{"compound": "CdBe5S5Se", "space_group": "P3m1", "method": "optB86b-vdW", "E_form [eV/atom]": -1.01}